Computed values

compound & symmetry & case & theory & result \\
\hline
(01$\bar{1}$2) CaHf(BO$_{3}$)$_{2}$ surface & R$\bar{3}$ & - & r²SCAN & surface energy 0.81 J/m² \\
BiSbTeSe$_{2}$ & R3m & neutral bismuth monovacancy (V$_{\mathrm{Bi}}$) & r²SCAN+rVV10 & M$_{tot}$(with vacancy) − M$_{tot}$(pristine) 0.00 Bohr magnetons \\
Ta$_{14}$Nb$_{8}$HgBi$_{4}$ & P4/mmm & - & r²SCAN & average volume per atom 21.2 A^3/atom \\
SrMoN$_{2}$ & P6$_{3}$/mmc & - & HSE06 & calculated bandgap energy 0.18 eV \\
BaCu$_{3}$Ni$_{3}$Mn(P$_{2}$O$_{7}$)$_{4}$ & P2 & - & r²SCAN+U & maximum local magnetic moment 4.19 Bohr magnetons; μ_0M_s 0.00 T; energy change from FM to the most stable non-FM ordering -7.8 meV per magnetic atom \\
Al$_{13}$MgNaTe$_{20}$ & P1 & - & DD-RSH-CAM with spin-orbit coupling & calculated smallest vertical gap relative to the band gap E$_{g}$, both from DD-RSH-CAM 0.03 eV \\
Cu$_{2}$VO$_{3}$ & Pccm & - & r²SCAN+U & average volume per atom 14.1 A^3/atom \\
DyCuS$_{2}$ & R$\bar{3}$m & substitutional phosphorus impurity at the sulfur site (P$_{\mathrm{S}}$) & the study of a defect (r²SCAN, against HSE06's band edges) & defect formation energy E$_{f}$ (E$_{F}$ at midgap, most favorable chemical potentials) 2.11 eV \\